DFT results

r²SCAN run on Pd6ZnBi (space group P4/mmm), neutral vacant Bi site (VBi), 32-atom supercell finished: mean outward shift of the defect site's first shell of neighbours = -0.059 Å, largest shift of a host atom = 0.136 Å
GGA-PBEsol run on MoRu4Co3 (space group Cmm2), neutral Ru on the Co site (RuCo) (site 2 of 2), 32-atom supercell finished: mean outward shift of the defect site's first shell of neighbours = 0.020 Å, largest shift of a host atom = 0.036 Å
HSE run on Sn3GeO5 (space group P21), neutral Sn vacancy (site 3 of 3), 36-atom cell finished: mean outward shift of the defect site's first shell of neighbours = 0.287 Å, largest shift of a host atom = 1.025 Å
r²SCAN run on W2MoN3 (space group P1), neutral vacant Mo site (VMo), 36-atom supercell finished: mean outward shift of the defect site's first shell of neighbours = 0.032 Å, largest shift of a host atom = 0.105 Å